DFT results

crystal	space group	system	theory	remark	result
SiC	F-43m	under a constant hydrostatic pressure of 8 GPa, in tension along [100], other stresses relaxed, stress and strain counted from the hydrostatic state	r²SCAN	not checked against measurements	ideal tensile strength (first peak of the true stress) 111.2 GPa; engineering tensile strain at the peak stress 35 %
interstitial H in amorphous In-Ga-Zn oxide (In:Ga:Zn = 2:2:1)	-	168-atom sample no. 5	r2SCAN + transition-state theory	a learned potential made the glass; the activation energy is too high, to judge by measurements	log10 of the diffusivity's Arrhenius prefactor in cm²/s (charge +1, 100 to 400 °C) -1.3
ordered Hf0.5Zr0.5O2	#7	Ta on the Hf site, net spin 1 μB at charge 0 and 2 μB at charge -1	HSE06	such values missed their lab check	relaxation energy (charge 0, from the geometry of charge -1) 0.84 eV; Huang Rhys factor (charge 0, from the geometry of charge -1) 15; effective phonon energy (charge 0, along the 0/-1 configuration coordinate) 47 meV; relaxation energy (charge -1, from the geometry of charge 0) 0.72 eV; Huang Rhys factor (charge -1, from the geometry of charge 0) 13; effective phonon energy (charge -1, along the 0/-1 configuration coordinate) 44 meV
gallium zinc oxide (amorphous, 1 Ga per 2 Zn)	-	Zn atom (bonded to 4 O; 3.24 Å from the defect) at an O vacancy holding one H (charge -1; as H on metal; the missing O was bonded to 4 Zn; nearest metals Zn at 1.7 Å, Zn at 2.0 Å, Zn at 2.3 Å, Zn at 2.7 Å and Zn at 3.3 Å)	r²SCAN	such values missed their lab check; a learned potential made the glass; it may ionize in a larger cell; metals trap two of the electrons, and in HSE06 such forms are almost never as stable as charge +1; includes a lasting rearrangement of the glass	quadrupole coupling C_Q of ⁶⁷Zn 28.4 MHz; field-gradient asymmetry η 0.70